Simulation summary

crystal, space group, theory, result
MoFeRhNi, I4̄m2, PBEsol, mean density of states in a window of roughly ±0.2 eV centred on EF 0.746 states/eV per atom; average vF 3.418 10⁵ m/s; spin polarization near EF -11.18 %; G_Hill 117.9 GPa; Young's modulus (Voigt–Reuss–Hill average) 306.7 GPa; elastic stiffness coefficient c11 330.1 GPa
D1a MoNi₄, -, HSE06, mean density of states in a window of roughly ±0.2 eV centred on EF 0.622 states/eV per atom